DFT results

[HSE06] rhombohedral CsRbSr2F6 in R32: theoretical minimum vertical gap between the valence and conduction bands = 8.34 eV
[r²SCAN] monoclinic LuPaRh2 in P21/c: D_calc = 12.51 g cm⁻³, atomisation energy per atom = 6.32 eV per atom, electronic density of states at the Fermi level N(E_F) = 0.744 per eV per atom
[HSE06] CdGeN2 in Pna21: theoretical minimum vertical gap between the valence and conduction bands = 2.26 eV
[r²SCAN] B2 YAu(110) surface in Pm-3m: work function φ = 3.34 eV